DFT results

Q: What does r²SCAN on r²SCAN+rVV10 geometries give for a surface Ga atom (bonded to 3 N, and to F of the adsorbate; 0.1 Å below the adsorbate-free surface's top heavy atom; Ga-N 1.83 to 1.93 Å, Ga-adsorbate F 1.98 Å) beside intact adsorbed WF6 on pristine GaN (10$\bar{1}$0) facet (1.01 nm⁻² coverage) (remark: partly dissociated, with a bond stretched by over 18%)?
A: The Bader charge on Ga in the ground state is 1.67 e and the net Bader charge of the core-ionized gallium atom, core-hole charge included is 2.00 e.

Q: What does r2SCAN give for Ru at the Σ13 (320)[001] symmetric tilt grain boundary in fcc Cu (substituting for Cu 1.3 Å from the boundary plane, one solute atom per 0.69 nm²) (remark: this method missed its lab check)?
A: The segregation energy from substitutional solution in bulk copper (negative when the solute is bound) is 0.00 eV.

Task: estimate the HSE06 on r²SCAN+rVV10 geometries result for layered hexagonal phase of GaN containing lithium at 4.17% and phosphorus at 4.17% of the cation sites, constrained to stay flat (zero pressure, one Ga$_{44}$Li$_2$P$_2$N$_{48}$ SQS) (remark: not checked against measurements).
Answer: valence band offset relative to the wurtzite phase (anion-aligned) 0.35 eV and E$_{CBM}$ − E$_{CBM}$(wurtzite), aligned at the anions -0.14 eV

Q: What does detailed balance with unit sticking on RPBE//rev-vdW-DF2 give for RuCl2(CO)3 adsorbed on Al/Ru-terminated RuAl(110) (remark: the same calculation in rev-vdW-DF2 missed its lab check on binding energies)?
A: The log10 of the desorption rate constant in s⁻¹ at 200 °C is -9.1, the log10 of the desorption rate constant in s⁻¹ at 300 °C is -4.1 and the log10 of the desorption rate constant in s⁻¹ at 400 °C is -0.7.

Task: estimate the HSE06 result for (Al, V) co-doped monoclinic Hf$_{0.5}$Zr$_{0.5}$O$_2$ (P21/c) with 9.38% Al and 9.38% V on the cation sites (zero pressure, one Hf$_{13}$Zr$_{13}$Al$_3$V$_3$O$_{64}$ SQS) (remark: not checked against measurements).
Answer: smallest pseudocubic lattice constant 5.067 Å, intermediate pseudocubic lattice parameter 5.087 Å and longest edge of the pseudocubic cell 5.352 Å

Q: What does r2SCAN give for an In atom (bonded to 6 O; 3.50 Å from the defect) at an O vacancy with one H 2.6 Å away (charge -1; as H on metal; the missing O was bonded to 2 In and 2 Zn; the metals nearest to the vacant site are Zn at 1.6 Å, In at 1.9 Å, In at 2.1 Å, Zn at 2.5 Å and Zn at 3.5 Å) in amorphous indium gallium zinc oxide with an atomic ratio of In:Ga:Zn = 2:1:1 (remark: not checked against measurements; a learned potential made the glass; metals trap two of the electrons, and in HSE06 such forms are almost never as stable as charge +1; without the cell's charged background, about 0.2 eV higher per unit of positive charge; with the core hole its sign may differ)?
A: The In 1s binding energy shift in the initial-state approximation, relative to the In mean in the pristine film is -0.46 eV and the defect-induced initial-state shift in the In 1s binding energy of the same atom is -0.05 eV.

Task: estimate the HSE06 result for a regular Al-O bond near the Al$_2$O$_3$/4H-SiC(0001) interface (1.3 Å into the amorphous Al2O3 from interface 1, the Si face, (0001), of 4H-SiC against Al2O3, total charge 0, reaction: Al-O + H2O → Al-OH + H-O) (remark: one path at one site in one model; an end point may not be fully relaxed; not checked against measurements).
Answer: initial-state energy, E$_{IS}$, with the lone neutral site and H$_2$O in the gas phase as the energy zero -0.17 eV and energy change from the isolated neutral site and gaseous H$_2$O to the final state 0.90 eV

Q: What does r2SCAN give for one carbon atom introduced into the amorphous Ti$_{42}$C$_{17}$N$_{41}$ structure (one cell, highest-energy saddle of the lowest-barrier percolating path, nearby atoms: N 1.37 Å, Ti 2.12 Å, Ti 2.16 Å, Ti 2.68 Å, ZPE omitted) (remark: not checked against measurements; one hop may have a higher saddle; an unconverged hop may be higher; exchange with the host's own atoms wasn't searched, and may be easier; for H in metallic glasses such barriers are mostly above the measured ones; a learned potential made the glass)?
A: The apparent activation energy of permeation per atom, diamond reference is 3.08 eV.

Q: What does r²SCAN+rVV10 give for the etch step (*Ge)(*Si)(*SiF)GeF + HF(g) → (*Ge)(*SiF)GeF2 + *SiH (HF breaking the Ge-Si back bond) on Si$_{0.5}$Ge$_{0.5}$(100)(2×1) with two F per dimer (one on each atom) (at the Ge initially bonded to F (1.75 Å), Si (2.40 Å), Si (2.47 Å) and Ge (2.44 Å), breaking its 2.40 Å bond, 1.22 nm² cell) (remark: not checked against measurements; one random arrangement of the alloy)?
A: The initial-state adsorption energy E$_{ad}$ (negative for binding) is -0.60 eV and the product energy relative to the separated reactants is -0.05 eV.

Q: What does HSE06 on r²SCAN geometries give for a Ga atom (bonded to 5 O; 3.64 Å from the defect) at interstitial H (charge +1; as a hydroxyl; nearest metals Ga at 2.4 Å, Zn at 2.5 Å, In at 2.9 Å, Zn at 3.0 Å and Ga at 3.3 Å) in amorphous InGaZnO4 (cooled at 3 K/ps) (remark: such values missed their lab check; a learned potential made the glass; the sign means little, as η is near 1)?
A: The C_Q (e²qQ/h) of ⁷¹Ga is -17.6 MHz.

Q: What does r2SCAN give for missing O atom with 2 H atoms added, near the boundary of amorphous La$_2$O$_3$ on amorphous SiO$_2$ (1.6 Å from interface 1 on the amorphous SiO$_2$ side) (remark: one site in one model; one charge is only metastable; the same calculation in HSE06 missed its lab check)?
A: The Fermi level above the amorphous La$_2$O$_3$ VBM at which charge states +1 and 0 have equal formation energy is -0.44 eV.

Task: estimate the PBEsol on rescaled r²SCAN geometries result for the complex of substitutional As_Si with off-centre F_Si in nickel monosilicide in Pnma (MnP-type structure, 96-site supercell) (remark: not checked against measurements; may include binding to the vacancy beside F; the interaction reaches far, so further shells and periodic images may matter; only an order of magnitude, with no vibrational entropy).
Answer: log10 of the equilibrium association constant K = [XY]/([X][Y]) in dilute solution at 100 °C (pair and free-solute concentrations per host atom) 4.6 and log10 of the equilibrium association constant K = [XY]/([X][Y]) in dilute solution at 400 °C (pair and free-solute concentrations per host atom) 2.9

Task: estimate the r2SCAN result for the O-S pair (interstitial O and S on Ru's site) in Ru in P63/mmc (96-site supercell, 2.11 Å apart, sharing no host neighbours, O beside 3 Ru).
Answer: off-center displacement of S 0.74 Å

Q: What does ωB97M-V/SMD//B3LYP-D4 give for the first transition state in the aqueous cleavage of the Si-O bond of Si(OH)3-OGe(OH)3 (a cluster model of SiGe's oxide) by HF2⁻ with NH4⁺ (3 further explicit waters, etchant at 1 mol/L, its parts already together, associative path; at this point: Si-F forms)?
A: The Si-O WBO (bond to leaving group) is 0.74, the partial charge on the central Si from IAO population analysis is 1.92 e, the q$_{IAO}$(leaving O) is -0.98 e and the Si-F WBO (bond being formed) is 0.20.

Q: What does HSE06 on r²SCAN geometries give for an O atom (bonded to 1 In and 2 Ga; 2.70 Å from the defect) at interstitial H (charge -1; as a hydroxyl; nearest metals Ga at 2.6 Å, In at 2.7 Å, Ga at 2.8 Å, Ga at 3.1 Å and Ga at 3.2 Å) in amorphous indium gallium oxide with an atomic In:Ga ratio of 1:5 (remark: such values missed their lab check; a learned potential made the glass; metals trap two of the electrons, and in HSE06 such forms are almost never as stable as charge +1; includes a lasting rearrangement of the glass)?
A: The oxygen-17 quadrupolar coupling C_Q is 5.79 MHz.

Q: What does HSE06 give for an N atom (bonded to 1 H at 1.01 Å, 1 Al at 1.90 Å and 2 Ga at 1.97 Å; bonded to the added H; 6.4 Å into the Al0.25Ga0.75N from the interface at the N face (000-1) of Al0.25Ga0.75N) at interstitial H (charge +1; 5.4 Å into the Al0.25Ga0.75N from the interface at the N face (000-1) of Al0.25Ga0.75N) in a stack of Al$_2$O$_3$ on (0001) Al$_{0.25}$Ga$_{0.75}$N (remark: one small model of the interface; the glass has partly ordered)?
A: The ground-state IAO charge of N is -0.84 e.

Q: What does ωB97M-V/SMD//B3LYP-D4 give for Si nitride Si-N bond cleavage by HF$_2$⁻ (SiF$_3$-NHSiF$_3$ cluster, aqueous phase) (3 extra explicit H2O, [etchant] = 1 M, associative pathway) (remark: this method missed its lab check; a structure keeps a stray imaginary mode)?
A: The electronic energy change from the separate reactants to the fourth intermediate (adduct) is -119.1 kJ mol⁻¹.

Task: estimate the r²SCAN+rVV10 result for the band of the symmetric Si-C stretch of CH3 bonded to Si (mixed with the Al-N stretch of NH bonded to Al and Si; Si-N stretch of NH bonded to Al and Si; the lower in wavenumber of 2 such; one mode per cell) at the reacting site after the step N-H* + SiMe3(NMe2) → N-SiMe3* + HNMe2 on (NH$_2$ + H)/AlN(10$\bar{1}$0) at full coverage (one NH$_2$ atop each surface Al, one H atop each surface N) (0.9 nm² surface cell) (remark: the product may have lower forms; less sure, as it couples to atoms that were held).
Answer: vibrational frequency in the harmonic approximation 555 cm⁻¹

Task: estimate the ωB97M-V/SMD//B3LYP-D4 result for aqueous-phase rupture of the Ge–H bond of GeH$_3$-H by the OH⁻ anion, with the N(CH$_3$)$_4$⁺ cation (3 additional explicit water molecules, 1 M preassociated etchant, associative pathway) (remark: this method missed its lab check; no saddle was found, so a constrained structure stands in for it).
Answer: electronic energy ΔE of the second TS (rupture of the Ge–H bond) measured from the separated reactants 74.4 kJ mol⁻¹

Task: estimate the r²SCAN+rVV10 result for a shorted capacitor of tetragonal (P4mm) PbTiO3 (001) on SrO-ended SrRuO3(001) and under Au(001) (17 cation planes thick, ending in TiO2, cubic perovskite SrRuO3 and fcc Au strained to fit the film, abrupt single-domain model, polarized away from the top interface, reached by spontaneous reversal from the opposite polarity, planes counted from the interface that the polarization points away from) (remark: not checked against measurements; the top electrode is strained by up to 5.7%).
Answer: polar cation–anion off-centring along the film normal in cation layer 1 0.25 Å, polar cation–anion off-centring along the film normal in cation layer 2 0.23 Å, polar cation–anion off-centring along the film normal in cation layer 3 0.24 Å, polar cation–anion off-centring along the film normal in cation layer 4 0.28 Å, polar cation–anion off-centring along the film normal in cation layer 5 0.23 Å and polar cation–anion off-centring along the film normal in cation layer 6 0.28 Å

Q: What does harmonic transition-state theory on r²SCAN+rVV10//rev-vdW-DF2 give for Rh(CH$_2$CHCH$_2$)$_3$* dissociation to Rh(CH$_2$CHCH$_2$)$_2$(CH$_2$CHCH)* + H* on H/Rh(211) with an initial coverage of 11.2 H atoms/nm² (supercell area of 1.78 nm²) (remark: the same calculation in rev-vdW-DF2 missed its lab check on clean surfaces' barriers; only an estimate, as no saddle converged; the slab's lower magnetic state isn't used; may be too fast, as any rise to the separated fragments isn't counted)?
A: The log10 k$_{fwd}$ (s⁻¹) at 200 °C is 12.1, the log10 k$_{fwd}$ (s⁻¹) at 300 °C is 12.4 and the log10 k$_{fwd}$ (s⁻¹) at 400 °C is 12.6.

Task: estimate the r2SCAN result for the point defect Ag$_{\mathrm{Al}}$ in α-aluminium oxide (total spin moment of 1 μB in the +1 charge state and 2 μB in the 0 charge state) (remark: such values missed their lab check).
Answer: E$_{rel}$ (q = +1, from the q = 0 geometry) 0.83 eV, Huang–Rhys S of the final charge state +1 after a vertical transition at the geometry of charge state 0 12, effective mode energy in charge state +1, one-dimensional +1/0 configuration coordinate 52 meV, E$_{rel}$ (q = 0, from the q = +1 geometry) 1.00 eV, Huang–Rhys S of the final charge state 0 after a vertical transition at the geometry of charge state +1 14 and effective mode energy in charge state 0, one-dimensional +1/0 configuration coordinate 56 meV

Task: estimate the LDA result for layered hexagonal phase of AlN containing lithium at 2.08% and silicon at 4.17% of the cation sites, constrained to stay flat (zero pressure, one Al$_{45}$Si$_2$LiN$_{48}$ SQS) (remark: not checked against measurements).
Answer: energy relative to the wurtzite-type (B4) structure 179.3 meV per formula unit

Q: What does rev-vdW-DF2 give for one antimony atom adsorbed on the bare (001) face of β-phase Mo$_2$N?
A: The nearest N neighbor distance in the transition-state geometry of the most favorable hop is 2.53 Å, the height above the topmost atom of the clean surface at the saddle point of the lowest-barrier hop is 1.99 Å, the Bader charge at the transition state for the most favourable hop is -0.11 e and the adatom local spin magnetic moment, magnitude, by Hirshfeld analysis at the saddle of the minimum-barrier hop is 0.00 μB.

Task: estimate the r²SCAN ΔSCF on HSE06 geometries result for an O atom (bonded to 2 Si at 1.59 to 1.60 Å with an angle of 139°; 4.8 Å from the defect's centre; 3.5 Å into the amorphous SiO2 from the interface at the C face (000-1) of 4H-SiC) at an O vacancy (charge 0; 4.3 Å into the amorphous SiO2 from the interface at the C face (000-1) of 4H-SiC) in a stack of nitrided 4H-SiC/SiO$_2$ stack with (0001) and (000-1) interfaces (remark: atoms' shifts narrowly missed their lab check; one small model of the interface).
Answer: ΔBE(O 1s) vs. the interior mean of defect-free amorphous SiO$_2$ -0.14 eV

Task: estimate the RPBE result for P diffusion along the coincidence interface of Rh(111) with N-terminated WC-type TaN(0001) (16:13 coincidence cell, rotation angle 13.9°, TaN strained by 1.5% and 1.5%) (remark: the same calculation in r2SCAN missed its lab check; an idealized interface).
Answer: activation energy for migration of the P–vacancy pair on Rh sites along [$\bar{1}$01] 1.04 eV and activation energy for migration of the P–vacancy pair on Rh sites along [1$\bar{2}$1] 1.04 eV

Q: What does ωB97M-V//ωB97X-D3(BJ) give for gaseous Mg(EtCp)(OH) (name: (ethylcyclopentadienyl)(hydroxo)magnesium)?
A: The energy of the relaxed cation relative to the cation at the neutral geometry is -0.35 eV.

Q: What does RPBE//rev-vdW-DF2 give for the reaction CH3C* → CH3* + C* on Al/Cu-terminated η2-CuAl(001) (axes b < c < a) (remark: not checked against measurements)?
A: The reaction energy at infinite separation of the adsorbed species is 0.22 eV.

Task: estimate the rev-vdW-DF2 result for the reaction 6 W(s) + (CH3)3CNH2(g) → W2N(s) + 4 WC(s) + 11/2 H2(g) (remark: not checked against measurements).
Answer: E$_{elec}$(products) − E$_{elec}$(reactants) -0.35 eV, free energy change of the reaction at 200 °C, 1 bar of each gas -3.87 eV, free energy change of the reaction at 300 °C, 1 bar of each gas -4.34 eV and free energy change of the reaction at 400 °C, 1 bar of each gas -4.81 eV

Q: What does r²SCAN+rVV10//rev-vdW-DF2 give for Pt(CH$_2$CHCH$_2$)$_2$* → Pt(CH$_2$CHCH$_2$)(CH$_2$CHCH)* + H* on Si-terminated PtSi(011) (b < a < c) with 17.7 Pt nm⁻² preadsorbed (supercell area of 1.58 nm²) (remark: the same calculation in rev-vdW-DF2 missed its lab check on clean surfaces' barriers; the surface itself rearranges; DFT didn't follow the whole path)?
A: The reaction barrier measured from the adsorbed reactant is 1.34 eV.

Q: What does r²SCAN+rVV10 with PBEsol's Born charges and ε∞ give for perovskite SrZrO$_3$ with 6 Zr replaced by Hf in a supercell of 8 formula units (monodomain at 0 K and constant strain, one unstressed quasi-random configuration, SG P21/m, pseudocubic lattice parameters a ≤ b ≤ c) (remark: not checked against measurements)?
A: The ΔD/(ε$_0$ ΔE) along a between E = ±1 MV/cm is 29.8, the field-induced polarization along a at 1 MV/cm is 2.55 μC/cm² and the stored energy density ∫E dP from 0 to 1 MV/cm along a is 1.27 J/cm³.

Task: estimate the r²SCAN+rVV10 result for Y/F co-substituted polar orthorhombic Hf$_{0.5}$Zr$_{0.5}$O$_2$, Y at 3.12% of the cation sublattice and F at 1.56% of the anion sublattice (unstressed, one Zr$_{16}$Hf$_{15}$YO$_{63}$F special quasi-random structure, single-domain, long axis labelled 1, positive 3 along the polarization relative to the fluorite parent phase) (remark: not checked against measurements).
Answer: stiffness coefficient C44 91 GPa, stiffness coefficient C55 92 GPa and stiffness coefficient C66 130 GPa